Computed values

compound, space group, case, theory, remark, result
alpha-quartz SiO₂, -, "Se_O center, total magnetization (μB): 1 for q = +1, 0 for q = 0", r2SCAN + one-dimensional multiphonon theory with HSE06 coupling, "such values missed their lab check badly, and real capture can be far faster", "hole-capture cross section of the 0 charge state at 300 K, direct multiphonon process 1.5e-16 cm²"
polar orthorhombic (Pca21) ZrO2, -, (111) film at -1% biaxial strain, r2SCAN+rVV10, not checked against measurements, "mean static k value at fixed strain 24.3; clamped out-of-plane dielectric constant of the film (static) 25.0; average ion-clamped dielectric constant ε∞ 5.07; static dielectric constant along the long a axis at fixed strain 20.9; static dielectric tensor component ε22 at constant strain 25.9; εcc(0) at fixed strain, c being the polar axis 26.1"
Ru, P63/mmc, -, PBEsol + transition-state theory with r2SCAN vibrations, "the same calculation in r2SCAN missed its lab check on diffusion in compounds, but not in pure metals", "diffusion activation energy Q of Ru in the c direction at 300 °C (net atomic transport, not tracer) 5.57 eV; log10 of the mass-transport (non-tracer) diffusion coefficient of Ru along the c axis in cm²/s at 100 °C -74.8; log10 of the mass-transport (non-tracer) diffusion coefficient of Ru along the c axis in cm²/s at 300 °C -48.5; log10 of the mass-transport (non-tracer) diffusion coefficient of Ru along the c axis in cm²/s at 400 °C -41.2"
B2 HfRu, Pm3̄m, r²SCAN geometry, r2SCAN + spin-orbit coupling + Boltzmann transport with a constant mean free path, not checked against measurements, "transverse Lorentz-force magnetoresistance Δρ/ρ (mean over three axes, B × MFP = 100 T nm) 1.1 %; transverse Lorentz-force magnetoresistance Δρ/ρ (mean over three axes, B × MFP = 1000 T nm) 45 %; longitudinal orbital MR (three-axis average, field × mean free path = 100 T nm) 0.042 %; longitudinal orbital MR (three-axis average, field × mean free path = 1000 T nm) 0.72 %"
isolated Ar⁰–Sr⁰ atom pair, -, "spin treatment: unrestricted, state: lowest found", scalar-relativistic r2SCAN, -, net number of unpaired electrons at 1.2 Å 2; net number of unpaired electrons at 1.3 Å 0.00; net number of unpaired electrons at 1.4 Å 0.00; net number of unpaired electrons at 1.5 Å 0.00; net number of unpaired electrons at 1.6 Å 0.00; net number of unpaired electrons at 1.8 Å 0.00
InGaZnO₄, P2/m, "Ta_Ga center, +2 charge state, Ga and Zn arranged in ordered rows", r2SCAN meta-GGA, -, ⟨q_Bader⟩ over 4 Zn atoms at 3.4 Å from the defect centre 1.34 e; q_Bader(In) for one atom 3.7 Å from the defect center 1.95 e
α-Al2O3, R-3c, "Gd on Al's site, with the pure elements as reservoirs", rev-vdW-DF2 with HSE06 band edges, the guest's 4f shell is frozen; not checked against measurements, ΔHf (EF = E_VBM + Eg/2) 2.06 eV; favored charge state for the Fermi level at the gap center 0.00 e
amorphous In-Ga-Zn oxide (In:Ga:Zn = 1:2:1), -, "Ga atom (bonded to 4 O at 1.83 to 1.89 Å) (the higher in coupling of 2 such), defect-free, quenched sample 4", r2SCAN with semicore states, such values missed their lab check; a learned potential made the glass, ⁷¹Ga QCC (C_Q) 27.1 MHz
reaction CH₂C(O)O* + O* → CHC(O)O* + OH* on the Ir(211) surface, -, -, rev-vdW-DF2, not checked against measurements, ΔE_rxn (species adsorbed separately) 0.15 eV
gas-phase reaction GeCl(NMe2)3 → GeCl(NMe2)2 + NMe2, -, -, a collision-limit estimate on PBE0-D3(BJ), not checked against measurements, "upper-bound log10 k(p→∞) at 200 °C, with k in s⁻¹ -10.6; upper-bound log10 k(p→∞) at 300 °C, with k in s⁻¹ -5.2; upper-bound log10 k(p→∞) at 400 °C, with k in s⁻¹ -1.4"
amorphous 1:1:2 indium-gallium-zinc oxide, -, "Ga atom (bonded to 4 O; 3.59 Å from the defect) at an O vacancy (charge 0; the missing O was bonded to 1 In, 1 Ga and 1 Zn; nearest metals Ga at 1.4 Å, In at 1.8 Å, Zn at 2.4 Å, Zn at 3.2 Å and Zn at 3.3 Å)", r2SCAN meta-GGA, not checked against measurements; a learned potential made the glass; with the core hole its sign may differ, "initial-state Ga 1s binding energy relative to the average for gallium in the defect-free film -0.33 eV; ΔEB(Ga 1s, initial state) with respect to the same site in the defect-free cell -0.04 eV"
Al(CH3CH(CH2)CH3)Cp adsorbed on Al-terminated γ-TiAl(110), -, -, r2SCAN+rVV10//rev-vdW-DF2, the same calculation in rev-vdW-DF2 missed its lab check; the slab's lower magnetic state isn't used, "E_form (ref. Al(s), CH₄(g), H₂(g)) 8.07 eV"
interstitial O atom in the subsurface layers of the Al/Ni-terminated NiAl(110) slab, -, "least strongly bound atom of the O adlayer (10.0 nm⁻², 7 per cell), lowest-energy site at a depth of up to 2.15 Å, other adatoms remaining on the surface", rev-vdW-DF2, -, maximum host-atom displacement induced by all O atoms in the cell 1.12 Å; host-lattice strain energy per cell due to all O atoms 4.12 eV
AuAl, P21/m, "Au-Al divacancy, cell with β = 92°", PBEsol + transition-state theory with r2SCAN vibrations, the same calculation in r2SCAN missed its lab check on diffusion in compounds; a lower path may exist, "decadic logarithm of the defect diffusivity in cm²/s at 300 °C, across (001) -8.0"
amorphous indium-gallium oxide (1:2 In:Ga), -, "O atom (bonded to 1 In and 2 Ga; 3.36 Å from the defect) at interstitial H (charge +1; as a hydroxyl; nearest metals Ga at 2.5 Å, Ga at 2.6 Å, In at 2.7 Å, Ga at 2.7 Å and In at 2.9 Å)", r2SCAN meta-GGA, such values missed their lab check; a learned potential made the glass; includes a lasting rearrangement of the glass, ¹⁷O quadrupolar coupling constant C_Q 5.31 MHz; quadrupolar asymmetry 0.25
W in place of one Si atom in the top plane of the Si-terminated C49-TiSi2(021) surface, -, axes a < c < b, rev-vdW-DF2, "the real surface would probably be partly covered by its own adatoms; metastable, as the impurity lies lower away from the site", W z-coordinate relative to the top atoms of the clean slab (positive towards vacuum) 0.08 Å; W displacement from the ideal lattice site 0.21 Å; d_min(W–Si) 2.45 Å; d_min(W–Ti) 2.64 Å; Bader charge of the tungsten atom -0.50 e; maximum atomic displacement d_max in the host 0.18 Å
isolated F⁰–Cl⁰ atom pair, -, "lowest state identified, atoms colliding head-on, vs. initial relative kinetic energy", scalar-relativistic PBE0, not checked against measurements, apsis of the collision at 1 eV 1.273 Å; apsis of the collision at 3 eV 1.216 Å; apsis of the collision at 10 eV 1.098 Å; apsis of the collision at 30 eV 0.943 Å; apsis of the collision at 100 eV 0.749 Å; apsis of the collision at 300 eV 0.562 Å
interstitial oxygen in amorphous gallium zinc oxide (Ga:Zn = 2:1), -, "site that forms a peroxide in charge state 0, with one O bonded to Ga at 1.94 and 1.96 Å and the other to Ga at 1.89 Å and Zn at 2.33 Å", HISS, "a learned potential made the glass; not checked against measurements, and a related check on crystals missed; one site in one model", transition level ε(2-/0) measured down from the CBM 2.11 eV; transition level ε(2-/0) measured from the VBM 1.68 eV
"the aqueous conversion of [VO2(H2O)4]⁺ (distorted octahedral, singlet) to [VO(OH)2(H2O)]⁺ (tetrahedral, singlet)", -, balanced by liquid water, LC-ωPBE-D3(BJ)/SMD//B3LYP-D4 with no outer waters, not checked against measurements, Gibbs energy change under standard-state conditions at 25 °C 8.6 kJ/mol
the aqueous oxidation of the Si-Si bond of Si(SiH3)2(OH)-SiH3 (a cluster model of silicon) by H2O2, -, "6 further explicit waters, etchant at 1 mol/L, multistep oxidation", LC-ωPBE-D3(BJ)/SMD//B3LYP-D4, this method missed its lab check, "ΔGRC relative to isolated reactants (T = 25 °C) 20.6 kJ/mol; G(TS1) − ΣG(isolated reactants) at 25 °C (Si–O bond formation and 2 H transfers) 81.3 kJ/mol; Gibbs energy of the addition intermediate at 25 °C measured from the isolated reactants 85.8 kJ/mol; Gibbs free energy of TS2 (Si–O bond formation, Si–Si and O–O bond cleavage, 2 H transfers) relative to the separated reactants at 25 °C 105.5 kJ/mol; relative free energy of the product complex (PC) at 25 °C, with the sum of the isolated reactants set to zero -488.8 kJ/mol"
intermediate in the aqueous cleavage of the Ge-H bond of Ge(GeH3)2F-H (a cluster model of germanium) by F⁻, -, "3 further explicit waters, etchant at 1 mol/L, associative path; at this point: adduct", ωB97M-V/SMD//B3LYP-D4, -, Wiberg bond order (WBO) of the germanium–hydrogen bond to the leaving group 0.93; intrinsic atomic orbital (IAO) charge on the Ge center 0.64 e; leaving-hydrogen IAO charge -0.10 e
lone tungsten atom on a free-standing one-layer 1H-MoTe₂ membrane with one missing Te atom in the top face, -, at its adsorption site for approach from above, r2SCAN+rVV10, -, W Bader charge 0.34 e; m_Hirshfeld(W) 0.00 μ_B; net spin magnetization 0 μ_B; shortest W-Mo distance 2.44 Å; shortest W-Te distance 2.77 Å
MeOH adsorbed on β-Si3N4(0001) with 6.0 OH and 6.0 NH per nm², -, "adsorbed as the whole molecule, 0.67 per square nanometre", ωB97M-V//r2SCAN+rVV10, "not checked against measurements; the surface is metastable, as it has a lower form", ΔE_ads (negative means binding) -0.67 eV
"loss of one F atom from adsorbed SiCl₂F to the surface, forming SiCl₂* and F*, on Si-terminated Mo₃Si(110)", -, -, r2SCAN+rVV10//rev-vdW-DF2, not checked against measurements, ΔE_rxn (species adsorbed separately) 0.35 eV
LiRuSn₄, I4/mcm, r²SCAN geometry, DFT (PBEsol), -, areal ballistic conductance for transport normal to the (001) plane 0.465 ×10¹⁵ S/m²; areal ballistic conductance for transport normal to the (100) plane 0.296 ×10¹⁵ S/m²; areal ballistic conductance for transport normal to the (110) plane 0.290 ×10¹⁵ S/m²; areal ballistic conductance for transport normal to the (101) plane 0.371 ×10¹⁵ S/m²; areal ballistic conductance for transport normal to the (111) plane 0.343 ×10¹⁵ S/m²
ScAl, Pm3̄m, Vac_Sc center, r2SCAN meta-GGA, not checked against measurements, migration activation volume 9.7 Å^3; Vineyard attempt frequency 14 THz; magnitude of the unstable-mode frequency at the saddle point 2.9 THz
aqueous cleavage of the Ge-Ge bond of GeH2(GeH3)-GeH3 (a cluster model of germanium) by HF with H3O⁺, -, "explicit solvation by 3 extra waters, 1 molar etchant in preassociated form, direct channel, not via an adduct", B3LYP-D4/C-PCM, this method missed its lab check; ωB97M-V's barriers for Ge and SiGe are far above those from measured etch rates, Gibbs free energy increase at 25 °C between the two points that define the ωB97M-V barrier 182.3 kJ/mol
"dissociative electron ionisation of an isolated NH₂Cl molecule into NHCl⁺, atomic hydrogen and 2 outgoing electrons", -, -, CCSD(T)//ωB97X-D3(BJ), not checked against measurements; a ground state's spin is unsure, thermochemical threshold at 0 K 14.39 eV
polar tetragonal (P4mm) BaTiO₃(001) slab between the (001) faces of two short-circuited palladium electrodes, -, "17 cation planes thick, ending in BaO, fcc Pd strained to fit the film, abrupt single-domain model, planes counted from the interface that the polarization points away from", r2SCAN+rVV10, not checked against measurements, Fermi-level density of states of cation layer 7 9.4e-07 per eV per cation; Fermi-level density of states of cation layer 8 6.5e-06 per eV per cation; Fermi-level density of states of cation layer 9 7e-08 per eV per cation; Fermi-level density of states of cation layer 10 3.6e-06 per eV per cation; Fermi-level density of states of cation layer 11 8.1e-08 per eV per cation; Fermi-level density of states of cation layer 12 4.2e-05 per eV per cation
O vacancy in the vicinity of the a-InGaZnO₄/a-HfO₂ interface, -, "0.8 Å into the amorphous HfO2 from interface 1, at a site bonded to 1 Ga + 2 Hf + 1 Zn, Fermi level at the VBM of amorphous InGaZnO4, against O2 molecules", HISS, one site in one model; includes a wider rearrangement of the stack; not converged with the cell's size; not checked against measurements, formation energy of the +1 charge state 0.10 eV; formation energy of the 0 charge state 4.13 eV
a-Si₂N₂O with mixed termination (1.7 NH₂ + 3.4 OH + 3.4 NH per nm²), -, "reaction N-H* + Hf(NMe2)4 → N-Hf(NMe2)3* + HNMe2 (Hf(NMe2)4 = tetrakis(dimethylamido)hafnium), A = 1.18 nm² per cell", optB88-vdW//r2SCAN+rVV10, not checked against measurements; its edge-sharing tetrahedra may be unusually reactive; one patch of a glass that a learned potential made; the slab has a lower form, E(adsorbed products) − E(separated reactants) -1.83 eV; reaction energy from the separated reactants to the separated products -1.34 eV; by-product desorption energy 0.49 eV
an adlayer of CoCp on Co/Si-terminated CoSi2(110), -, 1.21 nm² cell, r2SCAN+rVV10//rev-vdW-DF2, "not checked against measurements; may be too high, as it was run without spin", "average formation energy per adsorbate at a coverage of 0.8 nm⁻², relative to bulk Co and gas-phase CH₄ and H₂ 4.83 eV; average formation energy per adsorbate at a coverage of 1.6 nm⁻², relative to bulk Co and gas-phase CH₄ and H₂ 4.88 eV; average formation energy per adsorbate at a coverage of 2.5 nm⁻², relative to bulk Co and gas-phase CH₄ and H₂ 5.18 eV; average formation energy per adsorbate at a coverage of 3.3 nm⁻², relative to bulk Co and gas-phase CH₄ and H₂ 5.39 eV"